Simulation summary

rev-vdW-DF2 run on loss of one H atom from adsorbed CHC(O)CHC(O)O to the Rh(100) surface, leaving CC(O)CHC(O)O* and H* (remark: not checked against measurements) finished: ΔE of reaction with adsorbates at infinite separation = -0.03 eV
RPBE//rev-vdW-DF2 run on *Pt(CH2CHCH2) + *O → *Pt(CH2CCH2) + *OH on Pt(111) (remark: this method puts whole depositions too far uphill) finished: ΔE of reaction with adsorbates at infinite separation = 0.41 eV